DFT results

With r2SCAN, we obtain for La2CCl in No. 166 a density of states within about 0.2 eV of the Fermi level of 0.373 states/eV per atom and a mean Fermi velocity of 5.191 10⁵ m/s.
With PET-OMat-S+D3(BJ) (machine-learned potential), we obtain for beta-GaInO3 (+3% biaxial strain in the (001) plane, other dimensions held) an energy relative to the unstrained cell of 21.64 meV/atom and a mean in-plane stress, positive in tension of 8.508 GPa.
Calculations on an ultrathin sheet of BiSbSeTe2 with TPSS (remark: doubtful) yield an ionization energy of 5.24 eV.
With PBE+D3(BJ), we obtain for MoWSe4 in No. 187 a volume of 19.8 Å³/atom.
Calculations on PbOs in No. 198 with LDA (remark: without LO-TO splitting) yield a highest zone-center phonon frequency of 179 cm-1.
Calculations on Sn3C2Ge in No. 186 with r²SCAN+D3(BJ) yield a density of states within about 0.4 eV of the Fermi level of 0.191 states/eV per atom.
With PBE, we obtain for AsTaTe4 in No. 65 (at 0.5 GPa) a volume of 31.1 Å³/atom.
With vdW-DF-C09, we obtain for LiH2N in No. 113 a formation energy of -0.66 eV/atom. Experiment gives LiH2N (I-4) a formation enthalpy of -43.5 kcal/mol (298 K).